- F4 Sn1 Zn1 (P1, no. 1): r²SCAN shear modulus 15.8 GPa, Young's modulus 39.3 GPa, lateral contraction ratio ν 0.24, ρ 4.94 g/cc, incompressibility K 24.7 GPa, universal anisotropy factor A<sub>U</sub> 2.5